Calculated properties

Q: What does RPBE//rev-vdW-DF2 give for NHNH(ads) → NHN(ads) + H(ads) on the Mo(111) surface (remark: not checked against measurements)?
A: The reaction energy (each species adsorbed separately) is -0.21 eV.

Q: What does r2SCAN+rVV10//rev-vdW-DF2 give for the reaction SiN(CH3)2* → N(CH3)2* + Si* on Si-terminated tetragonal MoSi2(112) (remark: not checked against measurements)?
A: The reaction energy (each species adsorbed separately) is -0.52 eV.

Task: estimate the optB88-vdW//rev-vdW-DF2 result for splitting of CHCO* into co-products CH* and CO* on the (111) face of iridium (remark: not checked against measurements).
Answer: reaction energy (each species adsorbed separately) -1.30 eV

Q: What does RPBE//r2SCAN+rVV10 give for the reaction SnCl2(g) → SnCl2* (addition to dangling bonds; the Sn atom bridges the two sites) at neighbouring atoms of two dimers in one row (bare Si and bare Si) on (2×1) reconstruction of clean Si(001) (simulation box cross-sectional area: 2.36 nm2) (remark: not checked against measurements; other bonds change too)?
A: The reaction energy (from the separated reactants to the product) is -1.38 eV.

Task: estimate the rev-vdW-DF2//r2SCAN+rVV10 result for the reaction [C4H7O2]* + HfCp(NMe2)3 → NMe2* + [C4H7O2]Hf(C5H5)(NMe2)2 (HfCp(NMe2)3 = (cyclopentadienyl)tris(dimethylamido)hafnium) at a full inhibitor layer of butanoic acid (bound by nPrCOOH + OH* → C4H7O2* + H2O; 3.4 per nm²), less one molecule per cell, on amorphous SiO2 with 4.1 OH/nm² (1.45 nm² of surface per supercell) (remark: not checked against measurements; one patch of a glass that a learned potential made; the by-product is still bonded; the slab has a lower form).
Answer: reaction energy (from the separated reactants to an intermediate that still holds the by-product) 0.40 eV

Q: What does RPBE//rev-vdW-DF2 give for the reaction Al(N(CH3)2)3* + TiCpCl3* → Al(N(CH3)2)3Cl* + TiCpCl2* on Al-terminated Al3Ti(110) (remark: this method puts whole depositions too far uphill)?
A: The reaction energy (each species adsorbed separately) is -0.07 eV.

Task: estimate the optB88-vdW//rev-vdW-DF2 result for the reaction cyclo[C(CO)CHCHCHCH]* → cyclo[CCHCHCHCH]* + CO* on Rh(211) (remark: not checked against measurements).
Answer: reaction energy (each species adsorbed separately) -0.62 eV

Q: What does r2SCAN+rVV10 give for the reaction HfCl4 → HfCl3* + Cl* at a full inhibitor layer of 1,2,4-triazole (bound by triazole → C2H2N3* + ½ H2; 5.4 per nm²) on clean (111) surface of copper (1.48 nm² of surface per supercell) (remark: not checked against measurements; the inhibitors move aside, over an unknown barrier)?
A: The reaction energy (from the separated reactants to the adsorbed products) is -1.92 eV.

Task: estimate the r2SCAN+rVV10 result for the reaction MoO2Br2 → MoO2Br* + Br* at a full inhibitor layer of butanethiol (bound by BuSH → C4H9S* + ½ H2; 5.6 per nm²), less one molecule per cell, on bare TiN(100) (1.78 nm² cell) (remark: not checked against measurements; other bonds change too; the inhibitors move aside, over an unknown barrier; the reference layer relaxed to a lower form).
Answer: reaction energy (from the separated reactants to the adsorbed products) -2.56 eV

Q: What does r2SCAN+rVV10//rev-vdW-DF2 give for bond cleavage in adsorbed SiI3N(C(CH3)(NCH(CH3)2))(CH(CH3)2) yielding the adsorbates iPr-amd and SiI3 on silicon-terminated CoSi2(111) (iPr-amd: N,N'-diisopropylacetamidinate) (remark: not checked against measurements; a lower, chelated state may have been missed)?
A: The reaction energy (each species adsorbed separately) is -2.37 eV.

Task: estimate the RPBE//rev-vdW-DF2 result for the surface step CH3CCCCH2(ads) → CH2CCCCH2(ads) + H(ads) on CsCl-structured RuSi(110) with mixed Ru/Si termination (remark: not checked against measurements).
Answer: reaction energy (each species adsorbed separately) 0.49 eV

Task: estimate the r2SCAN+rVV10//rev-vdW-DF2 result for splitting of CH3N(C)CH* into co-products CH3NC* and CH* on the (111) face of nickel (remark: not checked against measurements).
Answer: reaction energy (each species adsorbed separately) -0.72 eV